PET-OMAD-S (machine-learned potential) run on orthorhombic Hf2Zr2Al3 (Cmmm, #65), neutral Zr vacancy defect, 28-atom cell, from the pure elements finished: formation enthalpy = 3.41 eV
MS-PBEl run on orthorhombic Pd5AuAg2 (Pbam, #55), neutral Ag vacancy defect, 32-atom cell, from the pure elements (remark: doubtful: it includes the strain energy of another functional's geometry) finished: formation enthalpy = 1.56 eV